First-principles data

| crystal | symmetry | theory | result |
|---|---|---|---|
| Ag2Rh2La3Si4 | #71 | r²SCAN | stiffness coefficient c44 64.1 GPa; stiffness coefficient c55 46.1 GPa; stiffness coefficient c66 68.7 GPa |
| OsRbF6 | #148 | r²SCAN | average volume per atom 15.9 Å^3/atom |
| CaSr2BaSe4 | #10 | r2SCAN+rVV10 | stiffness coefficient c44 38.1 GPa; stiffness coefficient c55 38.1 GPa; stiffness coefficient c66 29.2 GPa; stiffness coefficient c15 -11.5 GPa; stiffness coefficient c25 11.6 GPa; stiffness coefficient c35 -0.1 GPa |
| InZn2AuSr | #107 | r²SCAN | L* 87; CIELAB red-green coordinate a* 1; b* (CIELAB color) 3; C* 3 |